formula & space group & method & remark & formation energy [eV/atom] \\
\hline
Mg3SbAs5 & Cc & HSE06 hybrid DFT & doubtful: it includes the strain energy of another functional's geometry & -0.34 \\